DFT results

rev-vdW-DF2 run on Q³ α-cristobalite SiO2(101) surface (4.9 SiOH nm⁻²), band of the Si-O stretch of OH bonded to Si (mixed with the motion of the slab's own bonds; the higher in wavenumber of 2 such; 2 modes per cell) at the reacting site after the step O-SiMe3* + AlMe3 → O-AlMe2* + SiMe4 (earlier: SiMe3(NMe2) binds at O-H and loses NMe2 as HNMe2), in-plane cell area of 1.6 nm² (remark: the product may have lower forms) finished: mean length of the stretching bonds = 1.632 Å